{"formula": "F on O's site in amorphous In-Ga-Zn oxide (In:Ga:Zn = 3:2:1)", "case": "at an O site originally bonded to Zn at 2.01 Å, In at 2.04 Å, In at 2.10 Å, Fermi level at the conduction band minimum, against ½F2 and ½O2", "xc": "HSE06 hybrid DFT", "remark": "a learned potential made the glass; not checked against measurements; one site in one model", "ΔEf (charge +1) [eV]": -1.56, "ΔEf (charge -1) [eV]": -0.16}